Calculated properties

Ge2Nb3Zr (I4mm); GGA-PBEsol; formation energy: -0.60 eV/atom
NaSTl (Pnma); GGA-PBEsol; formation energy: -0.66 eV/atom
AgBa2Li3Te4 (Pmc2_1); r²SCAN; formation energy: -1.40 eV/atom
UNi2Si2 (I4/mmm); r²SCAN; formation energy: -0.70 eV/atom